DFT results

β-Si3N4(0001) with 6.0 nm⁻² surface Si–H species and 6.0 nm⁻² NH, recoil ejection of NH from the surface, 1.50 nm² cell, 0 K, initial velocity along the outward normal given to the whole NH unit, which is anchored by 2 N-Si bonds and whose N sits 1.22 Å below the top atom
functional: r²SCAN molecular dynamics
remark: not checked against measurements
estimated outward kinetic energy of the ejected NH after a recoil of 11.21 eV: 0.28 eV